{"formula": "Ga2TeS", "sg": "Cm", "xc": "r²SCAN+D3(BJ)", "calculated largest energy gap near the Fermi level [eV]": 1.581, "calculated energy separation between the highest filled and lowest empty states [eV]": 1.581}
{"formula": "hexagonal BaBr2(10-10) slab", "case": "21.9 Å thick", "xc": "r2SCAN", "ionization potential (IP) [eV]": 6.94}
{"formula": "orthorhombic TiCoPtCu", "sg": "Pmmm", "xc": "HSE06", "mean density of states in a window of roughly ±0.4 eV centred on EF [states/eV per atom]": 0.227}
{"formula": "hexagonal La3IrNi2Zn3(10-10) slab", "sg": "P-62m", "case": "12.3 Å thick", "xc": "vdW-DF-cx", "remark": "doubtful: it includes the strain energy of another functional's geometry", "surface energy γ [J m⁻²]": 1.61}
{"formula": "monoclinic Sc2Se3(010) slab", "sg": "P2_1/m", "case": "3.8 Å thick", "xc": "PBEsol", "surface energy γ [J m⁻²]": 0.51}
{"formula": "AlB3N4", "sg": "P-43m", "case": "neutral N interstitial, 32-atom cell, from the pure elements", "xc": "r2SCAN", "formation energy E_f [eV]": 5.60}
{"formula": "Ti4Fe2As3", "sg": "Amm2", "case": "(010) surface, 5.5 Å film", "xc": "r2SCAN", "remark": "doubtful", "net magnetic moment μ [μB/atom]": 0.41}
{"formula": "beta-MoGe2", "case": "substitutional Na on the Ge site (Na_Ge), sublattice concentration 1/18", "xc": "r²SCAN+SOC", "remark": "doubtful: it includes the strain energy of another functional's geometry", "substitution energy E_sub [eV]": 1.90}
{"formula": "hexagonal BaPd3Ga2", "sg": "P6/mmm", "case": "substitutional Au on the Pd site (Au_Pd), sublattice concentration 1/18", "xc": "HSE06", "mean density of states in a window of roughly ±0.4 eV centred on EF [states/eV per atom]": 0.288}
{"formula": "tetragonal Mg2NF", "sg": "I4_1/amd", "xc": "HSE06", "calculated Eg (direct) [eV]": 3.691}
{"formula": "WMoS2Se2", "case": "substitutional Cl on the S site (Cl_S) (next to 2 Mo and 1 W) in a sheet, sublattice concentration 1/12", "xc": "PBEsol", "remark": "doubtful", "substitution energy E_sub [eV]": 1.24}
{"formula": "high-pressure clinoenstatite (MgSiO3)", "case": "substitutional Fe on the Si site (Fe_Si), dopant: Fe, 25%", "xc": "HSE06", "calculated largest energy gap near the Fermi level [eV]": 2.267, "calculated energy separation between the highest filled and lowest empty states [eV]": 2.267, "total spin magnetic moment of the cell [μB]": 4, "maximum spin magnetic moment on a single atom [μB]": 3.224, "experimental value": "undoped MgSiO3 (enstatite, Pbca): band gap = 8.8 eV (300 K, normal-incidence specular reflectance)"}
{"formula": "orthorhombic Mg12Ag2AlGa", "sg": "Cmmm", "xc": "PBEsol", "density ρ [g/cm3]": 3.064, "average nearest-neighbor distance [Å]": 2.938, "lattice parameter a [Å]": 6.421, "unit-cell parameter b [Å]": 15.91, "lattice parameter c [Å]": 6.409, "Al–neighbour distance averaged over the 12 closest atoms [Å]": 2.998}
{"formula": "orthorhombic TaMoSi", "sg": "Ima2", "xc": "PBEsol", "B0 [GPa]": 240}
{"formula": "YNbN2", "sg": "P63/mmc", "case": "Zr substituting for Nb, 1 in 8", "xc": "r2SCAN", "substitution energy E_sub [eV]": -0.84}
{"formula": "hexagonal GaTe", "case": "substitutional Rh on the Te site (Rh_Te), sublattice concentration 1/16", "xc": "PET-OMat-S (machine-learned potential)", "remark": "doubtful: it includes the strain energy of another functional's geometry", "substitution energy E_sub [eV]": 2.25}